DFT results

Compound, System, Method, Remark, Isotropic average Tr(A)/3 of the ⁶⁹Ga hyperfine tensor [MHz], ⁶⁹Ga principal hyperfine coupling (smallest in magnitude) [MHz], ⁶⁹Ga HFC tensor principal value of intermediate magnitude [MHz], Principal ⁶⁹Ga HFCC (largest in magnitude) [MHz]
amorphous ternary oxide containing gallium and zinc in a mole ratio of 5 to 1, "Ga atom (neighbours O at 1.84, 1.85, 1.90 and 2.28 Å; nearest metal Ga at 2.96 Å; 2.5 Å from the defect) with the most spin in its sphere at an O vacancy (charge +1; the missing O was bonded to 2 Ga and 1 Zn; nearest metals Ga at 1.7 Å, Ga at 2.5 Å, Zn at 2.8 Å, Ga at 3.4 Å and Ga at 3.6 Å)", LAK on r²SCAN geometries, not checked against measurements; a learned potential made the glass; it may ionize in a larger cell; the isotropic part lacks core polarization; this form is never the stable one in HSE06, 1643, 1598, 1601, 1729
Ga2O3 with an amorphous structure, "Ga atom (neighbours O at 1.86, 1.96, 1.97, 2.03, 2.13 and 2.22 Å; nearest metal Ga at 2.93 Å; 3.04 Å from the defect) at interstitial H (charge 0; as H on metal; nearest metals Ga at 1.8 Å, Ga at 2.3 Å, Ga at 2.7 Å, Ga at 3.0 Å and Ga at 3.0 Å)", LAK on r²SCAN geometries, a learned potential made the glass; the isotropic part lacks core polarization; this form is never the stable one in HSE06, -18.0, -16.9, -17.9, -19.1
InGaZnO4 with an amorphous structure, "Ga atom (neighbours O at 1.83, 1.85 and 1.89 Å; nearest metal Ga at 3.10 Å; 2.04 Å from the defect) with the most spin in its sphere at an O vacancy (charge +1; the missing O was bonded to 1 In and 3 Ga; nearest metals Ga at 2.0 Å, Ga at 2.3 Å, Ga at 2.4 Å, In at 2.5 Å and Ga at 3.7 Å)", LAK on r²SCAN geometries, not checked against measurements; a learned potential made the glass; it may ionize in a larger cell; the isotropic part lacks core polarization; this form is never the stable one in HSE06, 2467, 2397, 2398, 2606